Q: What does PBE give for the Mn-Pt-Ni compound Mn$_{3}$PtNi$_{8}$ (P4/mmm) (+3.6% biaxial strain in the (001) plane)?
A: The density of electronic states g(E) within roughly 0.4 eV on either side of the Fermi level is 1.046 states/eV per atom, the spin polarisation of the electronic states near the Fermi level is -7.91 %, the max. atomic spin moment m$_{s}$ is 3.463 μB, the strain energy per atom is 19.21 meV per atom and the average in-plane normal stress (+ tensile, − compressive) is 6.643 GPa.

Task: estimate the GFN1-xTB (tight binding) result for HfSi4C5 (I-4).
Answer: G$_{VRH}$ 87.85 GPa, Hill-averaged Young's modulus 226.4 GPa, c$_{11}$ 270.4 GPa, c$_{12}$ 126.0 GPa and c$_{13}$ 137.8 GPa

Task: estimate the PBE result for an ultrathin sheet of lead(II) oxide (PbO) (+1% biaxial strain in its plane).
Answer: lowest zone-centre optic mode frequency (negative when imaginary) 78.41 cm^-1

Task: estimate the PBE+D3(BJ) result for ZrSSe (P21/m).
Answer: crystallographic density D$_{x}$ 4.835 g/cm³, ⟨d$_{NN}$⟩ 2.590 angstrom, lattice parameter a 8.666 angstrom, b lattice parameter 3.686 angstrom, length of lattice vector c 8.725 angstrom and conventional unit cell angle β 94.45 deg

Task: estimate the PBEsol result for the Al-Au compound Al$_{2}$Au (I4/mcm) (+2.25% biaxial strain in the (110) plane, other dimensions held).
Answer: ⟨d$_{NN}$⟩ 2.700 angstrom, distance from gold to the closest atom in its first coordination shell 2.731 angstrom and maximum first-shell bond length around gold 2.764 angstrom

Q: What does PBEsol+D3(BJ) give for B$_{2}$PAs (P$\bar{4}$m2)?
A: The c$_{33}$ is 318.3 GPa, the c$_{44}$ is 171.5 GPa, the Poisson's ratio (Hill) is 0.149, the empirically estimated Vickers hardness is 22.36 GPa, the polycrystalline longitudinal elastic wave velocity v$_{l}$ is 9.130 km s⁻¹ and the v$_{t}$ (polycrystal) is 5.862 km s⁻¹.

Q: What does SCAN give for the Mn-Co-Ni compound Mn$_{3}$Co$_{3}$Ni$_{4}$ (P4mm)?
A: The total magnetic moment per atom is 1.87 μB/atom.

Q: What does PBE+D3(BJ) give for molybdenum vanadium sulfide (Mo$_{3}$VS$_{8}$) (Imm2) (+1% uniaxial strain along [001])?
A: The lattice parameter a is 3.140 angstrom, the b lattice parameter is 23.69 angstrom, the length of lattice vector c is 5.511 angstrom, the crystallographic density D$_{x}$ is 4.824 g/cm³, the ⟨d$_{NN}$⟩ is 2.375 angstrom and the distance from sulfur to the closest atom in its first coordination shell is 2.338 angstrom.

Q: What does r2SCAN give for In$_{2}$NP (P4/mmm)?
A: The density of electronic states g(E) within roughly 0.2 eV on either side of the Fermi level is 0.344 states/eV per atom and the Fermi velocity averaged over the Fermi surface is 4.881 10⁵ m/s.

Q: What does PBEsol give for the Mg-Sc-Ag-Tl compound MgScAgTl (F$\bar{4}$3m)?
A: The volume is 20.2 Å³ per atom.

Task: estimate the LDA result for scandium yttrium aluminum oxide (Sc$_{2}$YAl$_{3}$O$_{9}$) (Cmmm).
Answer: calculated E$_{gap}$ 1.52 eV

Q: What does PBE give for tetragonal Sr₂TiMoO₆ (I4/m, tetragonal) (uniaxial [100] strain of -4.5%, laterally clamped)?
A: The ⟨d$_{NN}$⟩ is 2.094 angstrom, the distance from strontium to the closest atom in its first coordination shell is 2.643 angstrom and the maximum first-shell bond length around strontium is 2.919 angstrom.